First-principles data

- intermetallic CoNi3 in #194: r2SCAN Vzz(Co) 0.42 ×10²¹ V/m², asymmetry parameter of the electric field gradient at Co 0.00, modulus of the cobalt nuclear quadrupole coupling e²Qq/h 4.30 MHz, position of the highest-frequency peak in the cobalt NQR spectrum 0.922 MHz, Vzz(Ni) 0.50 ×10²¹ V/m², asymmetry parameter of the electric field gradient at Ni 0.71
- lanthanum cobalt zinc nitride (La2CoZnN) in #123: r2SCAN Vzz(La) -24.5 ×10²¹ V/m², asymmetry parameter of the electric field gradient at La 0.04, modulus of the lanthanum nuclear quadrupole coupling e²Qq/h 122 MHz, position of the highest-frequency peak in the lanthanum NQR spectrum 26.2 MHz, Vzz(Co) -8.29 ×10²¹ V/m², asymmetry parameter of the electric field gradient at Co 0.00
- lanthanum copper aluminum germanide (La2Cu3AlGe4) in #115: r2SCAN Vzz(La) 5.28 ×10²¹ V/m², asymmetry parameter of the electric field gradient at La 0.32, modulus of the lanthanum nuclear quadrupole coupling e²Qq/h 26.3 MHz, position of the highest-frequency peak in the lanthanum NQR spectrum 5.57 MHz, Vzz(Al) -1.39 ×10²¹ V/m², asymmetry parameter of the electric field gradient at Al 0.00
- ThFe5P3 in Pnma: r2SCAN Vzz(Th) -8.29 ×10²¹ V/m², asymmetry parameter of the electric field gradient at Th 0.15, modulus of the thorium nuclear quadrupole coupling e²Qq/h 623 MHz, position of the highest-frequency peak in the thorium NQR spectrum 186 MHz
- VMoSb4 in Cm: r2SCAN Vzz(V) 2.97 ×10²¹ V/m², asymmetry parameter of the electric field gradient at V 0.98, modulus of the vanadium nuclear quadrupole coupling e²Qq/h 3.73 MHz, position of the highest-frequency peak in the vanadium NQR spectrum 0.716 MHz, Vzz(Mo) 6.18 ×10²¹ V/m², asymmetry parameter of the electric field gradient at Mo 1
- Sc2Co2Ge2C in #12: r2SCAN Vzz(Sc) -1.03 ×10²¹ V/m², asymmetry parameter of the electric field gradient at Sc 0.52, modulus of the scandium nuclear quadrupole coupling e²Qq/h 5.48 MHz, position of the highest-frequency peak in the scandium NQR spectrum 1.14 MHz, Vzz(Co) 2.54 ×10²¹ V/m², asymmetry parameter of the electric field gradient at Co 0.39
- intermetallic WCo6Al5 in #65: r2SCAN Vzz(W) -6.85 ×10²¹ V/m², asymmetry parameter of the electric field gradient at W 0.28
- Cu2ZrTeSeS in C2/m: r2SCAN Vzz(Zr) -5.02 ×10²¹ V/m², asymmetry parameter of the electric field gradient at Zr 0.45, modulus of the zirconium nuclear quadrupole coupling e²Qq/h 21.4 MHz, position of the highest-frequency peak in the zirconium NQR spectrum 6.18 MHz, Vzz(Te) -11.8 ×10²¹ V/m², asymmetry parameter of the electric field gradient at Te 0.52